Simulation summary

[HSE] (100) Hg2Mg3Se5 surface (I-4m2, no. 119), 4.3 Å thick layer: calculated VBM–CBM gap = 2.37 eV
[r²SCAN+SOC] Au4InMgSc2 (R-3m, no. 166): calculated VBM–CBM gap = 0.00 eV
[SCAN] CaMg4O6Sr (C2, no. 5): calculated VBM–CBM gap = 4.57 eV
[r²SCAN] (100) NiRhTaZn surface (I-4m2, no. 119), 3.9 Å thick layer: calculated VBM–CBM gap = 0.00 eV
[HSE] Sc4Ru3Si (P4/mmm): calculated VBM–CBM gap = 0.00 eV
[r²SCAN+SOC] (010) C5Mo2Si3 surface (Imm2, no. 44), 7.6 Å thick layer: calculated VBM–CBM gap = 0.00 eV
[GGA-PBEsol] (11-20) Ag6O6Te surface (R-3, no. 148), 5.1 Å thick layer: calculated VBM–CBM gap = 0.00 eV
[HSE] Pt8V, (110) thin film, ~12 Å thick, outermost Pt replaced by Au: calculated VBM–CBM gap = 0.00 eV